Simulation summary

gas-phase MoO2F2 + (CH3)3CNH2 ⟶ MoO2((CH3)3CNH)F + HF by ωB97X-D3(BJ) → entropy of activation at 298 K with respect to the free reactants (singlet channel, 1 bar standard state) -180.4 J/(mol K), zero-point energy correction to the activation enthalpy from separated reactants (singlet pathway) -3.1 kJ mol⁻¹
Pca2_1 Hf0.5Zr0.5O2(111) ferroelectric capacitor with Pt(111) electrodes under short-circuit boundary conditions, 6 cation planes thick, ordered alloy, fcc Pt strained to fit the film, abrupt single-domain model, polarization counted from cubic fluorite, with 1/2 O removed and 1/2 N added for each outermost cation at its top interface, polarized toward the top interface by r2SCAN+rVV10 (remark: not checked against measurements) → avg. out-of-plane polar cation–anion offset (bulk) 0.17 angstrom
Al(111) (clean surface), surface Al atom (bonded to H and 9 Al; 0.2 Å above the adsorbate-free surface's top heavy atom) beside the adsorbed product of the step NH2* → NH* + H* (earlier: NH2 is adsorbed alone), coverage 0.91 × 10¹⁴ cm⁻² by PBEsol ΔSCF on r2SCAN+rVV10 geometries (remark: its lab check passed, but had no case like this; the product may have lower forms) → binding energy of the Al 2p3/2 photoemission line (zero at the Fermi level, calibrated using one measured line) 72.48 eV, XPS chemical shift of Al 2p3/2 from the substrate component -0.16 eV
one Sb atom in Ru(10-11) (substitutional site, top surface layer) by r2SCAN+rVV10 on rescaled rev-vdW-DF2 geometries (remark: the same calculation in rev-vdW-DF2 missed its lab check on pure metals) → ΔE for host + SbH3(g) → host with Sb in place of one Ru + 3/2 H2(g) + Ru(s) -3.63 eV, energy change on moving the impurity to this site from an equivalent site 4.4 Å below the surface -3.09 eV
third transition state in the aqueous cleavage of the B-N bond of B(OH)2-NHBH2 (a cluster model of boron nitride) by water, 3 further explicit waters, in pure water, associative path; at this point: B-N breaks by B3LYP-D4/C-PCM → B–N(leaving group) distance 1.876 angstrom, imag. freq. (abs. value) 215 1/cm
amorphous Hf2Si2O5N2, reaction Si-O + H2 → Si-H + H-O of one molecule with one Si-O bond, at one 1.61 Å bond picked for a low transition state, with the attacked Si bonded to 3 O and 1 N, and the leaving O to 1 Si and 1 Hf at an angle of 97° to the bond by r2SCAN on r2SCAN+rVV10 geometries (remark: the same calculation in r2SCAN+rVV10 missed its lab check on reaction energies; a learned potential made the glass; other bonds change too; the search is unsure in glasses with a metal; the attacked bond doesn't fully break) → product-state energy with the free molecule plus empty glass as the zero of energy (negative = more stable) 1.13 eV
alpha-quartz silicon dioxide, F_O-H_i complex, spin state with total moment 1 μB for defect charge -1 and 0 μB for defect charge -2 by r2SCAN (remark: it has rearranged away from the named sites; one charge is never the lowest (negative U); the pair isn't bound at some charges; this method missed its lab check) → (-1/-2) charge transition level above the VBM 5.48 eV, (-1/-2) charge transition level below the CBM 1.13 eV
O2 adsorbed on Al/Cu-terminated θ-CuAl2(101) by rev-vdW-DF2 (remark: some starts fell apart, so it may be short-lived) → shortest O-Al distance (adsorbate O, surface Al) 1.78 angstrom, shortest O-Cu distance (adsorbate O, surface Cu) 2.04 angstrom, d_O–O of the adsorbed species 1.53 angstrom
polar orthorhombic (Pca21) HfO2 with Gd on 12.5% of the cation sites and compensating vacancies on 3.12% of the O sites, film orientation (111), biaxial strain 0%, alloy model: one Hf28Gd4O62 SQS, domain state: single, tensor axes: 1 = long axis, 3 = P direction from the fluorite reference by LDA (remark: not checked against measurements) → elastic constant C11 354 GPa, elastic constant C22 389 GPa, elastic constant C33 390 GPa, elastic constant C23 140 GPa, elastic constant C13 129 GPa, elastic constant C12 156 GPa
hydroxylated m-ZrO2(-111) slab with 4.5 bridge-bonded OH per nm² of surface, surface O atom (bonded to H and Zr, and to Si of the adsorbate; 0.4 Å above the adsorbate-free surface's top heavy atom) beside intact adsorbed SiF4, coverage 0.75 × 10¹⁴ cm⁻² by HSE06 ΔSCF on r2SCAN+rVV10 geometries (remark: its lab check passed, but had no case like this; a bond of the surface opens) → BE(O 1s) relative to E_vac of the surface prior to adsorption (single-line experimental calibration) 537.29 eV, XPS chemical shift of O 1s from the substrate component 2.66 eV
amorphous oxide with a metal composition of In:Ga:Zn = 3:2:1, Zn atom (bonded to 4 O at 1.98 to 2.07 Å), defect-free, melt-quenched sample 8 by r2SCAN (remark: such values missed their lab check; a learned potential made the glass) → C_Q(⁶⁷Zn) 19.4 MHz, electric-field-gradient (EFG) asymmetry η 0.27
AlN (wurtzite), Zn content 8.33% and Ti content 8.33% of cation sites, (0001) film under +3% biaxial strain, one quasirandom Al40Zn4Ti4N48 supercell, lowest of the unconstrained polarization-reversal paths found, 48 f.u. reversed by LDA (remark: not checked against measurements) → energy barrier to polarisation reversal, ΔEb 67.3 meV per formula unit
amorphous indium gallium oxide with an atomic In:Ga ratio of 2:1, O atom (neighbours Ga at 2.11 Å (which has 6 O), In at 2.12 Å (5 O), In at 2.18 Å (5 O), In at 2.31 Å (4 O); 3.44 Å from the defect) at an O vacancy holding one H (charge -1; as H on metal; the missing O was bonded to 2 In and 1 Ga; nearest metals In at 1.6 Å, Ga at 1.8 Å, In at 2.2 Å, In at 3.5 Å and In at 3.5 Å) by HSE06 ΔSCF on r2SCAN geometries (remark: not checked against measurements; a learned potential made the glass; it may ionize in a larger cell; metals trap two of the electrons, and in HSE06 such forms are almost never as stable as charge +1; without the cell's charged background, about 0.2 eV higher per unit of positive charge) → EB(O 1s) − ⟨EB(O 1s, defect-free film)⟩ -0.30 eV
aqueous cleavage of the Si-O bond of SiF-O at a bridgehead of the cage Si(OSiH2O)3SiH (a cluster model of SiO2) by HF2⁻, 3 extra explicit H2O, [etchant] = 1 M, associative pathway by PBE0-D3(BJ)/SMD//B3LYP-D4 (remark: this method missed its lab check) → reactant-complex free energy at 25 °C, referenced to the free reactants 29.8 kJ mol⁻¹, Gibbs free energy of the first transition state (Si-F bond formation) relative to the separated reactants at 25 °C 54.2 kJ mol⁻¹, ΔG(INT) vs. separated reactants (adduct, 25 °C) 22.8 kJ mol⁻¹, Gibbs energy of the Si–O cleavage/H-transfer transition state TS2 at 25 °C relative to the reactants at infinite separation 44.7 kJ mol⁻¹, Gibbs free energy of the product complex relative to the separated reactants at 25 °C -8.3 kJ mol⁻¹
WN (tungsten mononitride) (Pm-3m), point defect Bi_i by PBEsol on r2SCAN geometries (remark: not checked against measurements; it pushes an atom of W off its site) → dissolution energy of Bi, referenced to bulk Bi 6.59 eV
tungsten substituted for silicon at the coincidence interface between silicon-terminated CoSi2(111) and nitrogen-terminated WC-structured TaN(0001), 0.86 nm² of interface per solute atom, surface cell ratio 7:12, relative rotation 10.9°, residual TaN strain -2.2% / -2.2% by r2SCAN (remark: this method missed its lab check; an idealized interface, with no sites tried inside the TaN; a lower structure may exist; the clean interface may be only metastable; the conductor would break within itself first; the fracture surfaces are metastable) → Rice-Wang change in work of separation per solute atom, solute on the CoSi2 fracture surface (negative if embrittling) 0.51 eV, segregation-induced change in W_sep per unit area (solute staying on the CoSi2 fracture surface) 0.10 J m-2